First-principles data

[HSE06 on r2SCAN+rVV10 geometries] ML NbOI₂ (NbOI₂ structure), at +2% strain along the halogen-bridged axis with the other axis held, in a form with no polar shift, on the polar form's lattice (remark: not checked against measurements): energy relative to the polar form = 54.87 meV per 8-atom cell